Computed values

oxidative reaction between the ClO⁻ ion and the Si–H bond of Si(SiH$_3$)F$_2$–H (a molecular model of silicon) in aqueous medium, 1 M etchant, +3 explicit H2O, multi-step oxidation / LC-ωPBE-D3(BJ)/SMD//B3LYP-D4 (remark: this method missed its lab check; only the oxidant's O transfer was searched, and its Cl transfer may be much faster) / overall free-energy barrier ΔG‡ (25 °C, largest climb from the reactants or any earlier minimum): 74.6 kJ/mol / log10(k$_{Eyring}$/s⁻¹) per bond at 25 °C with 1 mol/L etchant: -0.3
the aqueous cleavage of the Ge-Ge bond of GeH2(OH)-GeH3 (a cluster model of germanium) by water (helped by H3PO4), 3 further explicit waters, etchant at 1 mol/L, direct path with no adduct / ωB97M-V/C-PCM//B3LYP-D4 (remark: this method missed its lab check; ωB97M-V's barriers for Ge and SiGe are far above those from measured etch rates) / overall free-energy barrier ΔG‡ (25 °C, largest climb from the reactants or any earlier minimum): 164.5 kJ/mol / log10(k$_{Eyring}$/s⁻¹) per bond at 25 °C with 1 mol/L etchant: -16.0